DFT results

compound & symmetry & method & result \\
\hline
BiSnCl5 & P21/c & r2SCAN+rVV10 & volume 28.6 Å³ per atom \\
GeH₂MgO₄ & P2₁, #4 & HSE06+D3 & volume 7.7 Å³ per atom \\
BaIn₂Sb₂ & R3̄m, #166 & r2SCAN+rVV10 & magnetic moment 0.00 μB per atom \\
Cu₂O₂Ra & I4₁/amd, #141 & r²SCAN & volume 17.5 Å³ per atom \\